Simulation summary

HfZrSiP in #160
functional: LAK
formation energy: -0.88 eV/atom

C₂CdN₂S₂ in #14
functional: HSE06+D3(BJ)
formation energy: 0.13 eV/atom
measured: C2CdN2S2 (phase not stated): formation enthalpy = 0.077 eV/atom (298 K)

MgLaYAl in #216
functional: PBEsol
formation energy: -0.27 eV/atom

GaAlTe3 in Cmc21
functional: r2SCAN+D4
remark: doubtful: it includes the strain energy of another functional's geometry
formation energy: -0.42 eV/atom

Ba₂SrMg₂P₄ in #12
functional: r2SCAN
formation energy: -1.17 eV/atom

YSc₃Ag₆ in #38
functional: r2SCAN
formation energy: -0.27 eV/atom

ordered Sn₀.₂₅Si₀.₇₅O₂ in #71
functional: PBEsol
formation energy: -2.40 eV/atom

In6GaP4As3 in R3m
functional: r2SCAN+rVV10
formation energy: -0.35 eV/atom

BaCdSn₂Te₄ in #10
functional: mBEEF
formation energy: -0.61 eV/atom

CaMgAgY in #216
functional: PBEsol
formation energy: -0.15 eV/atom

ordered HfTe₀.₂₅Se₀.₇₅ in #107
functional: HSE06+D3(BJ)
formation energy: -1.21 eV/atom

Ag₃AsS₄ in #31
functional: LDA
remark: doubtful: it includes the strain energy of another functional's geometry
formation energy: -0.10 eV/atom

Rb₂CaCl₄ in #139
functional: PET-MAD-S 1.6 (machine-learned potential)
formation energy: -2.48 eV/atom

LiZn₂GaS₄ in #121
functional: HSE06
formation energy: -1.04 eV/atom

Ca3Bi2Se6 in R-3m
functional: rVV10
formation energy: -1.29 eV/atom

Ta₂V₂Si₄Sb₃P in #107
functional: LAK
remark: doubtful: it includes the strain energy of another functional's geometry
formation energy: -0.18 eV/atom